Calculated properties

r2SCAN meta-GGA predicts that the rubidium potassium silver carbide RbK2Ag3C6 (C2/m, #12) has a theoretical Eg (direct) of 2.837 eV.

HSE06 hybrid DFT predicts that the indium arsenide InAs (P-6m2, #187) (remark: doubtful) has a mean Fermi velocity ⟨vF⟩ of 11.96 10⁵ m/s.

MACE-MPA-0 (machine-learned potential) gives CuIn2AsSe2 (I-4m2) a volume per atom of 27 Å3/atom.

r2SCAN meta-GGA gives La2AsTe (P63/mmc, #194) an elastic stiffness coefficient c33 of 106.5 GPa, an elastic stiffness coefficient c44 of 47.28 GPa, a polycrystalline Poisson's ratio ν (Hill average) of 0.267, a longitudinal wave velocity of the polycrystalline aggregate of 4.195 km s⁻¹, a transverse acoustic velocity vT in polycrystalline form of 2.365 km s⁻¹ and a Debye temperature ΘD from the average sound velocity of 246.1 K.

HSE06 hybrid DFT gives the Mg-Sc-Cu-Ni compound MgSc5Cu3Ni3 (Imm2, #44) a near-Fermi-level density of states (DOS, window half-width ≈ 0.4 eV) of 0.512 states/eV per atom.

r2SCAN meta-GGA predicts that the Li-Nb-Co-Al compound LiNbCoAl (F-43m, #216) (-2.4% [110] uniaxial strain, lateral dimensions fixed) has a median optical transition energy E_med of 2.380 eV, a strain energy of 7.155 meV per atom and a uniaxial stress σ (positive in tension) of -7.685 GPa.

DFT (PBEsol) gives Cd2Hg2S3Se (Pm) (remark: without LO-TO splitting) a maximum zone-center phonon frequency (no LO-TO splitting) of 281 cm-1.

HSE12s gives Cr2Se2ClI (Pmm2, #25) (+3% (001) biaxial strain, out-of-plane dimension fixed) a maximum spin magnetic moment on a single atom of 3.240 μ_B.

r2SCAN meta-GGA predicts that the lead strontium tantalum oxide Pb3SrTa2O9 (P-3m1, #164) has a volume per atom of 16 Å3/atom.

DFT (PBEsol) predicts that the Ir-Pd compound IrPd (I41/amd, #141) (constrained to the IrNi lattice) has a near-Fermi-level density of states (DOS, window half-width ≈ 0.2 eV) of 0.852 states/eV per atom, a mean Fermi velocity ⟨vF⟩ of 5.036 10⁵ m/s, a G_Hill of 230.8 GPa, a Hill Young's modulus EH of 613.1 GPa, an elastic stiffness coefficient c11 of 805.3 GPa and an elastic stiffness coefficient c12 of 535.2 GPa.

HSE06 hybrid DFT predicts that the tungsten titanium tin telluride WTiSn2Te8 (C2/m, #12) has a theoretical energy band gap of 0.0 eV.

PET-OMat-S (machine-learned potential) gives the Pd-Ag-Zn-Tl compound PdAgZnTl (F-43m, #216) a volume per atom of 18 Å3/atom.